First-principles data

DFT-HSE06 gives the (010) surface of orthorhombic manganese zirconium tungsten oxide (Mn2ZrWO8) (Cmmm, #65) (3.5 Å thin film) (remark: not the ground state) a largest local magnetic moment (spin contribution) of 3.494 Bohr magnetons. r2SCAN+rVV10 gives the (010) surface of MnBiSe2Br (Pnma) (8.0 Å film) (remark: not the ground state) a largest local magnetic moment (spin contribution) of 4.522 Bohr magnetons. DFT-r2SCAN gives a film with its surfaces parallel to the (010) planes of manganese orthogermanate (thickness of about 14 Å, with substitution of the outermost Mn by Co) a largest local magnetic moment (spin contribution) of 4.324 Bohr magnetons. HSEsol predicts that the (001) surface of NdP (Fm-3m) (5.8 Å film) has a largest local magnetic moment (spin contribution) of 2.865 Bohr magnetons.